Calculated properties

PBEsol on HSE06 geometries gives Ge on C's site next to a vacancy of C in C (Fd-3m) (charge +1, spin 1/2, about C2h symmetry, nucleus: Ge with 6 C at 2.02 to 2.04 Å, part of the defect, 2.02 Å from the atom with the most spin) (remark: the sign means little, as η is near 1) a germanium-73 quadrupole coupling constant (QCC) of 17.1 MHz.
PBEsol on HSE06 geometries gives Os on Ge's site in rutile GeO2 (P42/mnm) (charge 0, spin 1, about D2h symmetry, nucleus: Ge with 6 O at 1.88 to 1.91 Å, 3.44 Å from the atom with the most spin, mean of 4 alike) a germanium-73 quadrupole coupling constant (QCC) of 14.2 MHz and an atomic spin population (Voronoi partitioning) of 0.000 electrons.